DFT results

We ran HISS on H_i close to the Ge(001)–Al2O3 boundary (2.2 Å into the Ge from interface 2, the lower (001) face of Ge against Al2O3, bonded to 1 O at charge +1, bonded to 1 Ge at charge -1, Fermi level at the VBM of Ge, against H2 molecules) (remark: one site in one model; not checked against measurements) and found that its formation energy (charge 0) is 1.25 eV and its formation energy (charge -1) is 1.76 eV.

When an O vacancy near the interface of orthorhombic Hf0.5Zr0.5O2(100) on amorphous Al2O3 (3.4 Å into the amorphous Al2O3 from interface 1, at a site bonded to 3 Al, Fermi level at the VBM of orthorhombic Hf0.5Zr0.5O2, against O2 molecules) is calculated with r²SCAN (remark: one site in one model; not checked against measurements), the formation energy (charge +1) is 2.95 eV and the formation energy (charge 0) is 6.22 eV.

We ran HSE06 on interstitial oxygen near the interface of an Al2O3 layer on As-terminated In0.5Ga0.5As(001) (3.1 Å into the In0.5Ga0.5As from interface 1, the upper As-terminated (001) face of In0.5Ga0.5As against Al2O3, bonded to 1 As + 1 Ga at charge 0, bonded to 1 Al + 1 Ga at charge -2, Fermi level at the VBM of In0.5Ga0.5As, against O2 molecules) (remark: one site in one model; its depth differs with its charge; not checked against measurements) and found that its formation energy (charge -2) is -0.11 eV.

We ran HISS on an H interstitial near the interface of fully strained Al0.5Ga0.5N on GaN(0001) (6.3 Å into the Al0.5Ga0.5N from interface 1, the Ga face, (0001), of GaN against Al0.5Ga0.5N, bonded to 1 Ga + 1 N at charge +1, bonded to 2 Al + 1 Ga at charge -1, Fermi level at the VBM of GaN, against H2 molecules) (remark: one site in one model; its depth differs with its charge; not checked against measurements) and found that its formation energy (charge -1) is 5.37 eV.

When CH3CH2CH2CH2/C54-TiSi2(131) (Si/Ti-terminated, axis convention a < b < c) is calculated with r2SCAN+rVV10//rev-vdW-DF2 (remark: the same calculation in rev-vdW-DF2 missed its lab check), the formation energy (against CH4(g) and H2(g)) is 1.84 eV.

When Hf(CpH)(NH2)Cp adsorbed on Hf/N-terminated HfN(100) is calculated with optB88-vdW//rev-vdW-DF2 (remark: the same calculation in rev-vdW-DF2 missed its lab check), the formation energy (against Hf(s), CH4(g), NH3(g) and H2(g)) is 6.98 eV.

When a near-interfacial silicon vacancy in a SiO2/Si0.5Ge0.5 heterostructure ((001) orientation, Si0.5Ge0.5 strained in plane to match silicon) (d = 2.2 Å from interface 1 into Si0.5Ge0.5, Ge_2Si_2 coordination, Fermi level at the Si0.5Ge0.5 valence-band maximum, Si reference) is calculated with HSE06 (remark: one site in one model; not converged with the cell's size; not checked against measurements), the formation energy (charge 0) is 1.89 eV.

We ran HSE06 on interstitial Li atom in the vicinity of the a-SiO2/a-InGaZnO4 interface (0.7 Å into the amorphous SiO2 from interface 2, bonded to 3 O at charge +1, Fermi level at the VBM of amorphous InGaZnO4, against bcc Li) (remark: one site in one model; a hybrid's energy for a metal is a doubtful reference; not checked against measurements) and found that its formation energy (charge +1) is -4.92 eV.